Calculated properties

Task: estimate the r²SCAN result for an extra Cs atom in amorphous Si2N2O (charge +1, mean over cells' lowest sites) (remark: this method missed its lab check; a learned potential made the glass; the guest binds to a flaw of the glass in some cells).
Answer: NN distance around Cs 2.74 Å